DFT results

| Formula | Space group | System | Method | Remark | Substitutional energy [eV] |
|---|---|---|---|---|---|
| Ga4Al3N7 | Cm | Zn substituting for Ga (site 4 of 4), 1 in 8 | r²SCAN+D3(BJ)-ATM | - | 2.76 |
| NaGaCl4 | P212121 | potassium-on-sodium substitution (K(Na)), on 1 of 4 sublattice sites | TM | doubtful: it includes the strain energy of another functional's geometry | -0.51 |